When an O atom (of a hydroxyl; neighbours Ga at 2.02 Å (which has 5 O), In at 2.18 Å (5 O); H at 1.002 Å; 1.0 Å from the defect) at interstitial H (charge -1; as a hydroxyl; nearest metals Ga at 2.5 Å, In at 2.6 Å, In at 2.9 Å, Ga at 2.9 Å and In at 3.0 Å) in amorphous InGaZnO4 of low density (5.24 g/cm³) is calculated with r2SCAN (remark: not checked against measurements; a learned potential made the glass; metals trap two of the electrons, and in HSE06 such forms are almost never as stable as charge +1; includes a lasting rearrangement of the glass; without the cell's charged background, about 0.2 eV higher per unit of positive charge; with the core hole its sign may differ), the O 1s binding energy shift without final-state effects, relative to the O average in the defect-free film is 0.43 eV and the defect-induced initial-state shift in the O 1s binding energy of the same atom is -0.03 eV.